DFT results

bare (110) face of copper, reaction Ru(tmm)(CO)3 → Ru(tmm)(CO)2* + CO* (Ru(tmm)(CO)3 = tricarbonyl(trimethylenemethane)ruthenium) at a full inhibitor layer of aniline (bound by aniline → C6H6N* + ½ H2; 3.7 per nm²), less one molecule per cell,, in-plane cell area 1.08 nm² by rev-vdW-DF2//r²SCAN+rVV10 (remark: not checked against measurements; the inhibitors move aside, over an unknown barrier; the top may be a constrained point on the way into the layer) => ΔE‡ relative to the separated reactants 0.42 eV, activation energy from the adsorbed state 0.97 eV, inhibitor-induced shift in transition-state energy (inhibited minus uninhibited surface, each at its best site) 1.65 eV
a-HfO2 with a surface OH coverage of 6.7 per nm², reaction Si3H8 → SiH(SiH3)2* + H*, in-plane cell area 1.19 nm² by optB88-vdW//r²SCAN+rVV10 (remark: r2SCAN+rVV10 missed its lab check on barriers; one patch of a glass that a learned potential made) => activation energy from the adsorbed state 1.20 eV, ΔE‡ relative to the separated reactants 0.32 eV